formula, space group, case, method, remark, result
Na4Fr4Te3Se, #107, -, DFT (PBEsol), -, one-third of the trace of the high-frequency dielectric tensor 4.760; long-wavelength refractive index n∞ averaged over polarisation directions 2.182; optical anisotropy Δn (ne − no) -0.020
Y3TaS7, Cmcm, -, DFT (r2SCAN), doubtful, one-third of the trace of the high-frequency dielectric tensor 8.682; long-wavelength refractive index n∞ averaged over polarisation directions 2.947
CaSiTeO6, #188, +3% uniaxial strain along [0001], HLE16, -, one-third of the trace of the high-frequency dielectric tensor 3.006; long-wavelength refractive index n∞ averaged over polarisation directions 1.734; optical anisotropy Δn (ne − no) -0.178
MgB2Se2S2, #8, -, DFT (r2SCAN), -, one-third of the trace of the high-frequency dielectric tensor 5.473; long-wavelength refractive index n∞ averaged over polarisation directions 2.339
HfTi2O6, C2, -, r2SCAN+D3(BJ)-ATM, -, one-third of the trace of the high-frequency dielectric tensor 4.921; long-wavelength refractive index n∞ averaged over polarisation directions 2.218
Ti2PbSnO6, #107, -, DFT (LDA), -, one-third of the trace of the high-frequency dielectric tensor 6.600; long-wavelength refractive index n∞ averaged over polarisation directions 2.569
Li3ClI2, #44, -, DFT (r2SCAN), -, one-third of the trace of the high-frequency dielectric tensor 2.899; long-wavelength refractive index n∞ averaged over polarisation directions 1.702
Li2GeF6 (lithium hexafluorogermanate), #162, on the lattice of Li2SnF6, DFT (r2SCAN), -, one-third of the trace of the high-frequency dielectric tensor 2.055; long-wavelength refractive index n∞ averaged over polarisation directions 1.434; optical anisotropy Δn (ne − no) 0.008
Mg2SeTe, #166, -, DFT (PBEsol), doubtful, one-third of the trace of the high-frequency dielectric tensor 8.103; long-wavelength refractive index n∞ averaged over polarisation directions 2.847
CsRbNa2Cd2O4, Cm, -, DFT (PBEsol), doubtful, one-third of the trace of the high-frequency dielectric tensor 4.132; long-wavelength refractive index n∞ averaged over polarisation directions 2.033
PtPd2Cs2Se4, #69, -, DFT (PBEsol), doubtful, one-third of the trace of the high-frequency dielectric tensor 7.262; long-wavelength refractive index n∞ averaged over polarisation directions 2.695
ZnAgRbS2, #15, on the lattice of RbNaZnS2, DFT (PBEsol), doubtful, one-third of the trace of the high-frequency dielectric tensor 6.053; long-wavelength refractive index n∞ averaged over polarisation directions 2.460